Crystal & Space group & Case & Method & Remark & Result \\
\hline
TaMnFeSn & F-43m & (110) surface, 6.4 Å film & PBEsol+DMFT & - & long-time d-shell moment in the paramagnet (maximum over sites) 3.252 Bohr magnetons; instantaneous d-shell moment (maximum over sites) 3.458 Bohr magnetons \\
Pb5SSe2Te2 & Imm2 & - & DFT (r2SCAN) & - & E_form -0.58 eV/atom \\
BaInP & P4/nmm & (100) surface, 11.3 Å film & DFT (r2SCAN) & - & electronic DOS in a window of about ±0.2 eV centered on the Fermi energy 0.288 states/eV per atom \\
ZrCoGe & P4/nmm & (100) surface, 7.6 Å film & DFT-PBEsol & - & electronic DOS in a window of about ±0.2 eV centered on the Fermi energy 0.743 states/eV per atom \\
AlSc₂YC & P4/mmm & - & DFT (r2SCAN) & - & electronic DOS in a window of about ±0.4 eV centered on the Fermi energy 0.297 states/eV per atom \\
Nb2Co2In & P4/mbm & (101) surface, 5.6 Å film & BLYP & - & electronic DOS in a window of about ±0.2 eV centered on the Fermi energy 0.901 states/eV per atom \\
Al₃GaMg₂O₈ & R3m & neutral aluminum antisite on the magnesium site (6-fold site), supercell size: 56 atoms, reference: pure elements & DFT-PBEsol & - & formation enthalpy 0.58 eV \\
hexagonal pentatitanium trisilicide & - & substitutional cadmium on the silicon site, substitution level 1/12 & hybrid DFT (HSE06) & - & electronic DOS in a window of about ±0.4 eV centered on the Fermi energy 0.424 states/eV per atom \\
Sn₃TaS₆Se₂ & Pm & nanosheet, 1-layer slab & DFT (r2SCAN) & doubtful & E_vac − EF 5.43 eV \\
Sc5Si2Sb & Fmmm & neutral Sb vacancy, 32-atom cell & hybrid DFT (HSE06) & - & electronic DOS in a window of about ±0.4 eV centered on the Fermi energy 0.931 states/eV per atom \\
hafnium germanate & P4/nbm & substitutional yttrium on the hafnium site, substitution level 1/8 & DFT (LDA) & doubtful: the moment doesn't fit the electron count, so bands are partly filled on this k-mesh & total spin magnetic moment of the cell 0.875 Bohr magnetons; highest spin magnetic moment among all atomic sites 0.035 Bohr magnetons \\
PbCdSnTe3 & Imm2 & (010) surface, 12.6 Å film & DFT (LDA) & - & E_vac − EF 4.54 eV \\